First-principles data

| Compound | Symmetry | Method | Average distance between Na and its 10 nearest neighbours [Å] | Average distance between Li and its 10 nearest neighbours [Å] |
|---|---|---|---|---|
| monoclinic H8Li3N4Na | C2, no. 5 | PBEsol | 2.516 | 2.297 |